crystal & symmetry & system & method & remark & result & experiment \\
\hline
PdPt$_{3}$W$_{2}$ & Pmm2, No. 25 & - & hybrid DFT (HSE06) & doubtful: it includes the strain energy of another functional's geometry & formation energy per atom -0.34 eV per atom & - \\
MoSi$_{3}$Ti$_{4}$ & Cmmm, No. 65 & neutral Si vacancy defect (next to 1 Mo, 3 Si and 8 Ti), 32-site supercell, all Δμ = 0 relative to the elemental phases & PET-OMat-S (machine-learned potential) & - & formation enthalpy 2.03 eV & - \\
GaIn$_{6}$N$_{8}$Sc & C2/m, No. 12 & neutral N vacancy defect (site 4 of 4), 32-site supercell, all Δμ = 0 relative to the elemental phases & SevenNet-0 (machine-learned potential) & - & formation enthalpy 1.12 eV & - \\
AlFe$_{3}$ & I4/mmm, No. 139 & - & BEEF-vdW & - & density of states within about 0.4 eV of the Fermi energy 0.936 states/eV per atom; spin polarization ratio near the Fermi energy -37.04 %; largest atomic spin magnetic moment 2.344 Bohr magnetons & AlFe3 (D03, Fm-3m): ordered moment = 2.14 μB (for Fe, the other Fe site, not Fe1) \\
Al$_{2}$NpPd$_{5}$ & Fmmm, No. 69 & neutral Pd vacancy defect (12-fold site), 32 atoms per supercell & DFT (r2SCAN) & - & density of states within about 0.4 eV of the Fermi energy 0.480 states/eV per atom; total magnetic moment per cell 0.062 Bohr magnetons; largest atomic spin magnetic moment 3.776 Bohr magnetons & - \\
Br$_{4}$Cl$_{2}$ReTl$_{2}$ (110) & C2/m, No. 12 & film thickness 5.7 Å & hybrid DFT (HSE06) & not the ground state & average distance from each atom to its closest neighbor 2.618 Å; separation of the film's two opposite outermost atomic planes 3.049 Å; smallest interatomic separation 2.355 Å & - \\
O$_{6}$Ta$_{2}$Zn (100) & Imm2, No. 44 & film thickness 8.4 Å & MACE-MPA-0 (machine-learned potential) & - & surface energy σ 0.88 J/m^2 & - \\
La$_{4}$OZn$_{2}$ (001) & I4/mmm, No. 139 & film thickness 7.3 Å & DFT (LDA) & - & work function 2.44 eV & - \\
CoCu$_{2}$Ni$_{2}$ & C2, No. 5 & - & DFT (r2SCAN) & - & net magnetic moment μ 0.58 μ_B/atom & - \\
Si$_{2}$Y & P6/mmm, No. 191 & - & DFT (LDA) & - & density of states within about 0.4 eV of the Fermi energy 0.531 states/eV per atom & - \\
CdFrP (100) & P4/nmm, No. 129 & film thickness 20.2 Å & DFT-PBEsol & - & ionization potential 2.98 eV & - \\
IrPb & Cmcm, No. 63 & - & DFT (LDA) & - & density of states within about 0.4 eV of the Fermi energy 0.621 states/eV per atom & - \\